compound; space group; case; method; remark; result
W2GeSi3; Cmmm; at 7.5 GPa; GGA-PBEsol; -; cell volume per atom 13.3 Å^3/atom
LiCoRe2O8; C2/c; -; PBE+U; -; max. atomic spin moment m_s 2.310 μ_B
ScGa3O6; R3, No. 146; -; GGA-PBEsol; -; "a 5.135 Å; length of lattice vector c 13.78 Å; density 5.540 g/cm^3; nearest-neighbor distance averaged over all atoms 1.964 Å"
In2Ga2P3Sb; Amm2, No. 38; -; DFT-LDA; doubtful: it includes the strain energy of another functional's geometry; formation enthalpy -0.17 eV atom⁻¹